Q: What does GGA-PBE give for tetragonal SnZnTe₂ (space group P4/mmm)?
A: The V/N is 26.5 Å^3/atom.